formula, system, functional, remark, result
aqueous oxidation of the Si-Sb bond of SiH2(OH)-SbH2 (a cluster model of antimony-doped silicon) by peracetic acid with HF, "3 further explicit waters, etchant at 1 mol/L, its parts already together, one-step oxidation", ωB97M-V/SMD//B3LYP-D4, this method missed its lab check, gas-phase ΔEel part of the activation Gibbs energy at 25 °C 16.6 kJ mol⁻¹; continuum solvation correction ΔΔG_solv to the free-energy barrier at 25 °C 5.9 kJ mol⁻¹; ΔZPVE term in ΔG‡ (25 °C) -1.5 kJ mol⁻¹; thermal enthalpy part of the Gibbs energy barrier at 25 °C -3.1 kJ mol⁻¹; −TΔ‡S (25 °C) 58.6 kJ mol⁻¹
the gas-phase dissociation Ti(OMe)4(AsH3)⁻ (in loosely held pieces) → Ti(OMe)4⁻ + AsH3, -, ωB97M-V//ωB97X-D3(BJ), not checked against measurements, energy change on dissociation at 0 K 0.26 eV
In_i in amorphous La2O3, "charge +1, Fermi level at mid-gap, mean over cells' lowest sites", r2SCAN+rVV10 on r2SCAN geometries, not checked against measurements; a learned potential made the glass; the glass settled further in some cells, heat of solution relative to bulk In -0.87 eV; E_sol (ref. free In atom) -3.52 eV
OH adsorbed on α-quartz SiO2(10-10) with 7.6 vicinal silanols per nm², "coverage 0.76 per nm², intact", r2SCAN+rVV10, -, "adsorbate charge state from Bader charge analysis (net charge, electron gain negative) -0.07 e; vacuum level shift upon adsorption -0.29 eV; absolute Hirshfeld spin moment of the adsorbate 0.85 μ_B"